Compound	Symmetry	Case	Functional	Remark	Result
inverse spinel CuGa2O4	Imma	(100) surface, ending in half a plane of CuO2 over Ga2O2	DFT-r2SCAN	-	empty surface states below conduction bottom 0.68 eV; tensile surface stress averaged over directions 1.4 N/m
CaFePN	P4/nmm	(100) surface, ending in CaFePN over CaFePN	DFT-r2SCAN	-	moment within spheres of topmost atoms (Fe) 2.13 μB
CdZn4Te4Se	Imm2	Se on Te's site, site 4d at 0 0.1 0.28, in the growth that favours it most	r2SCAN+rVV10 with HSE06 band edges	-	formation energy with Fermi level at valence band top (charge 0) 0.13 eV
BaBi2Mg2	P-3m1	Er_Ba	DFT-HSE06	4f levels left out	transition level above valence band (+1/0) 1.12 eV; transition level below conduction band (+1/0) 0.00 eV
wurtzite BeO	P63mc	F on O's site next to Li on Be's site	DFT-HSE06	-	binding energy (positive if they attract) (F_O(+1) + Li_Be(0) → F_O–Li_Be(+1)) 0.58 eV; binding energy (positive if they attract) (F_O(+1) + Li_Be(-1) → F_O–Li_Be(0)) 1.24 eV; binding energy (positive if they attract) (F_O(-1) + Li_Be(-1) → F_O–Li_Be(-2)) -0.25 eV
Ba3LiO9Ru2(001) surface	Cmcm	outermost layer Li, subsurface BaO3, from the bulk band edges	DFT-r2SCAN	-	ionization potential 4.0 eV
CsNdO12P4(100) surface	P21	outermost layer O, subsurface O and P, from the bulk band edges	DFT-r2SCAN	4f levels left out	electron affinity 2.4 eV
SnSiF6	Fm-3m	(100) surface, ending in F over SnSiF4	DFT-r2SCAN	-	filled surface states above valence top 0.31 eV; tensile surface stress averaged over directions 0.8 N/m
O7P2Sn(1-10) surface	P-1	outermost layer O, subsurface O and PO, from the bulk band edges	DFT-HSE06	-	ionization potential 10.5 eV
HfO4Si	I41/amd	(F_O–H_i) defect complex	DFT-HSE06	the host may rearrange around F_O–H_i(-2)	metastable transition level above valence band (-1/-2) 5.86 eV; metastable transition level below conduction band (-1/-2) 1.38 eV; metastable transition level above valence band (-2/-3) 7.13 eV; metastable transition level below conduction band (-2/-3) 0.11 eV
Cu3Au-type Pt3Zn(110) surface	-	outermost layer half a layer of Pt, subsurface PtZn	DFT-r2SCAN	-	work function 5.0 eV
Ag2ZnSiTe4	I-4	(112) surface, ending in Te over 2 Te and, on the other side, ending in Te over Ag2ZnSi	r2SCAN+rVV10	-	mean surface energy 0.53 J/m²; mean tensile surface stress averaged over directions -0.1 N/m